CoSi in Fm-3m | DFT (PBEsol) | average volume per atom: 12.2 Å³ per atom